{"formula": "amorphous InGaZnO4 with 6.9 OH per nm²", "case": "Ga atom (in C2H6Ga; bonded to 2 C, and to 2 O of the surface) of reacted GaMe3 (split into C2H6Ga (on O) and CH3 (on Ga)), coverage 0.86 per nm²", "xc": "HSE06 ΔSCF on r²SCAN+rVV10 geometries", "remark": "its lab check passed, but had no case like this; one small patch, and a learned potential made the glass; the surface is metastable, as it has a lower form; other products may be lower", "Ga 2p3/2 relative binding energy (substrate line set to zero) [eV]": -0.02}